First-principles data

rev-vdW-DF2 predicts that AlH(CH3)2F* on Al/Ru-terminated RuAl(110) has a longest Al-C bond length within the adsorbate of 2.13 Å, a Al-F bond length within the adsorbate of 1.76 Å and a Al-H bond length within the adsorbate of 1.92 Å.
r²SCAN+rVV10//rev-vdW-DF2 predicts that the reaction cyclo[CH(SiI2)CHCHCHCH]* → cyclo[CH(SiI)CHCHCHCH]* + I* on Si-terminated C49-TiSi2(021) (axes a < c < b) (remark: the same calculation in rev-vdW-DF2 missed its lab check) has an activation barrier from the adsorbed reactant of 0.06 eV.
HSE06 on r²SCAN+rVV10 geometries gives Pbcn-phase HfO2 with In substituting 6.25% of the cations, compensated by O vacancies at 1.56% of O sites (-2% biaxial strain relative to the polar phase's (001) plane, lowest-energy orientation for this phase, one Hf30In2O63 SQS cell) (remark: not checked against measurements) a calculated band gap (counting any defect levels) of 4.85 eV.
r²SCAN+rVV10 gives the reaction O-H* + O-Nb(OEt)4* → (O)2Nb(OEt)3* + EtOH (later ligand exchange; following O-H* + Nb(OEt)5 → O-Nb(OEt)4* + EtOH; the grafted Nb is bonded to one O and one OH of the surface) on SiO2 (amorphous, OH coverage 4.1 nm⁻²) (1.45 nm² supercell) (remark: one patch of a glass that a learned potential made) a highest occupied level of the slab (after the step, with any gaseous product gone, relative to vacuum) of -6.82 eV, a lowest unoccupied level of the slab (after the step, with any gaseous product gone, relative to vacuum) of -2.31 eV and a change in the cell's outward dipole (after the step, with any gaseous product gone, from the surface before the step) of 0.38 e Å.
HISS gives an O vacancy with added H near the interface of amorphous Al2O3 on amorphous SiO2 (0.5 Å into the amorphous SiO2 from interface 1) (remark: one site in one model; shallow levels aren't counted; the passivant doesn't stay bonded at the defect; includes a wider rearrangement of the stack; its depth differs with its charge) a stable charge with the Fermi level at the VBM of amorphous Al2O3 of 3 e and a stable charge with the Fermi level at the CBM of amorphous Al2O3 of -1 e.
HISS gives Sn substituting for La in A-type La2O3 (M_tot = 1 μ_B at q = -2, M_tot = 0 μ_B at q = -3) (remark: one charge is never the lowest (negative U); the same atoms are lower as another defect; the host also self-traps holes; such values missed their lab check) an emission width at 0 K (hole capture at charge -3) of 0.41 eV.
PW6B95-D3(BJ)//ωB97X-D3(BJ) gives the gas-phase ligand exchange Ti(CH3)2CpCl + Al(CH3)3 → Ti(CH3)3Cp + Al(CH3)2Cl (remark: not checked against measurements; the saddle lies below the separated products) an activation enthalpy at 298 K (from separated reactants, singlet path) of -37.2 kJ/mol.
optB88-vdW//rev-vdW-DF2 predicts that the reaction Mo(PhMe)2* → Mo(PhMe)* + PhMe* on Mo(110) precovered with 9.1 NH per nm² (surface cell area 1.75 nm²) (remark: the same calculation in rev-vdW-DF2 missed its lab check on clean surfaces' barriers; the layer has a lower arrangement that the search missed; the path may rise further; any barrier to entering the layer is left out; only an estimate, as no saddle converged) has an energy of the transition state relative to the gas-phase reactant of -0.14 eV.